Simulation summary

orthorhombic MoGe2, single tin impurity atom by r2SCAN → solution energy of Sn on the Ge site 0.47 eV, Ge-site substitutional solution enthalpy of Sn at solute saturation 0.47 eV, misfit volume of substitutional tin on the germanium sublattice 6.6 Å^3